Calculated properties

Task: estimate the result of a mean-field microkinetic model on optB88-vdW//rev-vdW-DF2 (worse than guessing on published processes) for thermal Ir ALD (Ir(C₂H₄)₂(acac) + O₂) on Ir(211) (doses: 10 Pa for 2 s then 100 Pa for 10 s, with 5 s purges, acac: acetylacetonate) (remark: this model missed its lab check; every site acts as a step edge in the model; the model has no sink for the precursor's carbon, so any that stays limits growth; crowding rests on a rough rule; self-limited growth).
Answer: net Ir gain per ALD cycle at a substrate temperature of 300 °C 4.1 atoms/nm²